Simulation summary

orthorhombic Ni<sub>5</sub>Mg (100) (#65), d<sub>slab</sub> = 10.7 Å | SOGGA | net magnetic moment μ 0.39 μB per atom